1. tetragonal hafnium tantalum carbide HfTa4C4 (I4/m): PET-OMAD-S (machine-learned potential) G_VRH 135.0 GPa, E_VRH 340.9 GPa, elastic constant C11 445.4 GPa, elastic constant C12 127.9 GPa, elastic constant C13 111.4 GPa, elastic constant C33 571.7 GPa
2. monoclinic intermetallic In6GaBi2(001) slab (C2/m), 7.9 Å thin film: r2SCAN+D4+SOC average DOS within approximately ±0.2 eV of the Fermi level 0.423 states/eV per atom
3. cubic intermetallic WCr4Al (F-43m), antimony substituting for chromium (Sb_{Cr}), substitution level 1/16: SCAN average DOS within approximately ±0.4 eV of the Fermi level 0.592 states/eV per atom
4. pyrochlore Mn2Sb2O7, fluorine substituting for oxygen (F_{O}) (4-fold site), substitution level 1/28: PBEsol+DMFT (remark: not the ground state) largest local d moment surviving at long times in the paramagnet 4.908 Bohr magnetons, maximum instantaneous local moment of a d shell 4.917 Bohr magnetons
5. L12 CoPt3(111) slab, 8.8 Å thin film: optB86b-vdW (remark: doubtful: it includes the strain energy of another functional's geometry) surface energy 2.03 J m⁻²
6. InGa2AlSe4 (P3m1), neutral Al-on-Se antisite (site 3 of 8), 48-atom cell, from the pure elements: r2SCAN+rVV10 (remark: doubtful: it includes the strain energy of another functional's geometry) E_form 3.67 eV
7. cubic intermetallic ScHfCo4 (F-43m), neutral hafnium-site vacancy (V_{Hf}), 24-atom host supercell: HSE12s average DOS within approximately ±0.4 eV of the Fermi level 0.405 states/eV per atom, near-EF spin polarization 5.17 %, net μ_spin per cell 23.46 Bohr magnetons, maximum site-projected spin moment 2.229 Bohr magnetons
8. tetragonal intermetallic Hf5MnRh4(110) slab (P4/mmm), 9.0 Å thin film: PBEsol average DOS within approximately ±0.2 eV of the Fermi level 0.716 states/eV per atom, near-EF spin polarization -26.09 %, maximum site-projected spin moment 1.947 Bohr magnetons